Calculated properties

Within PBEsol, wurtzite Ga0.75Sc0.25N with O on 6.25% of the anion sites and compensating vacancies on 2.08% of the cation sites (stress-free, one quasi-random Ga35Sc12N45O3 cell) (remark: the same calculation in r2SCAN+rVV10 missed its lab check) is found to have an electronic dielectric constant in the basal plane of 5.99 and an electronic contribution-only relative permittivity ε$_∞$,33, 3 ∥ c of 6.16.